{"compound": "CH2OH(ads) on NiAl(100) with Al termination", "method": "optB88-vdW//rev-vdW-DF2", "remark": "the same calculation in rev-vdW-DF2 missed its lab check", "formation energy (against CH4(g), H2O(g) and H2(g)) [eV]": -0.06}
{"compound": "amorphous Ga-Zn oxide (Ga:Zn = 1:2)", "system": "Ga atom (bonded to 4 O; 3.51 Å from the defect) at interstitial H (charge -1; as a hydroxyl; nearest metals Zn at 2.4 Å, Zn at 2.4 Å, Zn at 2.4 Å, Zn at 2.7 Å and Ga at 2.9 Å)", "method": "LAK on r2SCAN geometries", "remark": "such values missed their lab check; a learned potential made the glass; it may ionize in a larger cell; metals trap two of the electrons, and in HSE06 such forms are almost never as stable as charge +1; includes a lasting rearrangement of the glass", "quadrupole coupling C_Q of ⁷¹Ga [MHz]": 15.6}
{"compound": "TS3 for W–O bond cleavage in WO2(OH)-OWO2OH (WO3 cluster model) by aqueous H2PO4⁻", "system": "3 further explicit waters, etchant at 1 mol/L, a path on which the metal first binds the new group; at this point: W-O breaks", "method": "ωB97M-V/SMD//B3LYP-D4", "W-O Wiberg bond order (bond to the leaving group)": 0.07, "intrinsic atomic orbital charge on the central W [e]": 2.06, "intrinsic atomic orbital charge on the leaving O [e]": -0.76}
{"compound": "amorphous InGaZnO4 surface with 6.9 OH groups per nm²", "system": "loss peak (mostly the umbrella of CH3 bonded to Al) in the infrared difference spectrum (after less before, reacting groups only, field normal to the surface, 20 cm-1 line width) of the step O-H* + O-AlMe2* → (O)2AlMe* + CH4 (earlier: AlMe3 monomer binds at O-H and loses Me as CH4), computational cell 1.2 nm² in area", "method": "r2SCAN+rVV10", "remark": "such values missed their lab check in r2SCAN+rVV10; one small patch, and a learned potential made the glass; noisy force constants; the product may have lower forms", "harmonic wavenumber [cm-1]": 1201}
{"compound": "indium zinc oxide (amorphous, 2 In per 1 Zn)", "system": "O atom (of a hydroxyl; neighbours In at 2.17 Å (which has 6 O), In at 2.23 Å (6 O); H at 0.986 Å; 0.99 Å from the defect) at interstitial H (charge -1; as a hydroxyl; nearest metals Zn at 2.5 Å, In at 2.6 Å, In at 2.6 Å, Zn at 2.7 Å and In at 2.9 Å)", "method": "DFT-r2SCAN", "remark": "not checked against measurements; a learned potential made the glass; it may ionize in a larger cell; metals trap two of the electrons, and in HSE06 such forms are almost never as stable as charge +1; includes a lasting rearrangement of the glass; without the cell's charged background, about 0.2 eV higher per unit of positive charge; with the core hole its sign may differ", "initial-state O 1s binding-energy shift (relative to its element's mean in the defect-free film) [eV]": 0.40, "initial-state O 1s binding-energy shift (relative to the same atom without the defect) [eV]": 0.98}
{"compound": "the reaction Rh(CH2CHCH2)* → Rh* + CH2CHCH2* on Si-terminated MnP-type RhSi(011) (axes b < a < c) precovered with 15.2 Si per nm²", "system": "1.58 nm² cell", "method": "optB88-vdW//rev-vdW-DF2", "remark": "the same calculation in rev-vdW-DF2 missed its lab check on clean surfaces' barriers; the saddle has no imaginary mode on a rigid slab; the surface itself rearranges; the clean surface's value is doubtful", "energy of the transition state less that on the clean surface, both relative to the gas [eV]": -1.16}
{"compound": "4H-SiC", "space_group": "P63mc", "system": "vanadium (V, which isn't a vacancy) on Si's site next to a vacancy of C, 4H polytype, charge +2, spin 1/2, on the hexagonal site of C and the quasi-cubic site of Si, about Cs symmetry, nucleus: C with 3 Si at 1.89 to 1.90 Å and 1 V at 2.06 Å, 2.06 Å from the atom with the most spin", "method": "PBEsol on HSE06 geometries", "isotropic ¹³C hyperfine coupling a [MHz]": -15.2, "axial ¹³C hyperfine coupling b (A∥ = a + 2b) [MHz]": 1.41, "net spin on the atom (in its Voronoi cell) [electrons]": 0.000}
{"compound": "zinc-blende-type GaN alloyed with Sr and Ge at cation fractions of 4.17% and 4.17%, respectively", "system": "stress-free, Ga44Sr2Ge2N48 SQS supercell, one configuration", "method": "r2SCAN+rVV10", "effective coordination number of Ga": 4.0, "mean bond length of Ga [Å]": 1.949, "effective coordination number of Ge": 4.0, "mean bond length of Ge [Å]": 1.884, "effective coordination number of Sr": 4.0, "mean bond length of Sr [Å]": 2.328}
{"compound": "cubic Sc2O3", "space_group": "Ia-3", "system": "interstitial W", "method": "DFT-r2SCAN", "distance from the W atom to its nearest neighbour, O (charge +6) [Å]": 1.89, "distance from the W atom to its nearest neighbour, O (charge +5) [Å]": 1.94, "distance from the W atom to its nearest neighbour, O (charge +4) [Å]": 1.99, "distance from the W atom to its nearest neighbour, O (charge +3) [Å]": 2.08, "distance from the W atom to its nearest neighbour, O (charge +1) [Å]": 2.16, "distance from the W atom to its nearest neighbour, O (charge 0) [Å]": 2.19}
{"compound": "indium gallium oxide (amorphous, 3 In per 1 Ga)", "system": "O atom (bonded to 2 In and 1 Ga; to 3 In and 1 Ga without the defect; 2.79 Å from the defect) at an O vacancy holding two H (charge 0; as two H on metals; the missing O was bonded to 2 In and 2 Ga; nearest metals Ga at 1.8 Å, In at 2.3 Å, Ga at 2.5 Å, In at 2.6 Å and Ga at 3.5 Å)", "method": "LAK on r2SCAN geometries", "remark": "such values missed their lab check; a learned potential made the glass", "quadrupole coupling C_Q of ¹⁷O [MHz]": 4.64}
{"compound": "diamond(100)-(2×1), with one H on each dimer atom, after adsorbing 15.8 O per nm²", "system": "periodic surface cell, 1.01 nm² in area", "method": "r2SCAN+rVV10", "remark": "from a provisional projection", "mean ICOHP of the intact back bonds to C before the modification (surface C bonded to 1 O of the added atoms) [eV]": -10.07, "mean ICOHP of the intact back bonds to C after the modification (surface C bonded to 1 O of the added atoms) [eV]": -10.04}
{"compound": "freestanding (101)-oriented ZrO2 thin film 7 cation layers thick, cut from the ferroelectric orthorhombic Pca2_1 phase", "system": "polar along c, both faces bare", "method": "r2SCAN+rVV10", "remark": "not checked against measurements; includes the effect of the field from its faces' net charge; it may have no barrier to the lower form; only metastable", "excess stress per face along the cell's 5.06 Å edge (positive if tensile) [N/m]": -1.87, "excess stress per face perpendicular to the cell's 5.06 Å edge (positive if tensile) [N/m]": 3.73, "magnitude of the shear excess stress per face along the cell's 5.06 Å edge [N/m]": 0.14}
{"compound": "gas-phase dissociative ionization e⁻ + Nb(NMe2)3 → Nb(NMe2)2 + NMe2⁺ (rearranged) + 2 e⁻", "method": "B2GP-PLYP-D3(BJ)//ωB97X-D3(BJ)", "remark": "not checked against measurements", "thermochemical threshold energy at 0 K [eV]": 9.21}
{"compound": "substrate-free brookite-type TiO2 film ((111) orientation, 4 cation layers)", "system": "indexed with a = 9.2 Å, b = 5.4 Å, c = 5.1 Å, coverage of 4 H2O per 74 Å² on each surface", "method": "one-shot HSE06 on r2SCAN+rVV10 orbitals and geometries", "remark": "not checked against measurements; sensitive to the arrangement of H", "change in ionisation energy from the bare film (from the bulk band edge, mean of both faces) [eV]": -0.88}
{"compound": "cubic InAl3As4", "space_group": "P-43m", "system": "substitutional Co impurity at the In site, alloy with an ordered atomic arrangement", "method": "DFT-r2SCAN", "Bader charge of the Co atom (defect charge +1) [e]": 0.44, "Bader charge of the Co atom (defect charge -1) [e]": 0.58}
{"compound": "C dangling bond (three Si back bonds) near the interface of SiO2 with the polar faces of 4H-SiC", "system": "0.8 Å into the 4H-SiC from interface 2, the C face, (000-1), of 4H-SiC against SiO2, total charge +1, reaction: C-F → bare C + F in a nearby bond", "method": "HISS", "remark": "one path at one site in one model; a doubtful saddle; an unconfirmed saddle; not checked against measurements", "reverse barrier [eV]": 0.87}